Computed values

AlPdMg₅ [#123]
functional: DFT (LDA)
near-Fermi-level density of states (DOS, window half-width ≈ 0.4 eV): 0.363 states/eV per atom

Pt₂CoIrLa₆ [#146]
functional: DFT-PBEsol
near-Fermi-level density of states (DOS, window half-width ≈ 0.4 eV): 0.797 states/eV per atom

ZnPt₂Si₂ [#12], germanium incorporated on the silicon sublattice, 12.5% Ge doping
functional: HISS
near-Fermi-level density of states (DOS, window half-width ≈ 0.4 eV): 0.198 states/eV per atom

Ti3CoAl8 [P2/m], neutral Al vacancy (site 3 of 5), 24-atom cell
functional: DFT-HSE06
near-Fermi-level density of states (DOS, window half-width ≈ 0.4 eV): 0.390 states/eV per atom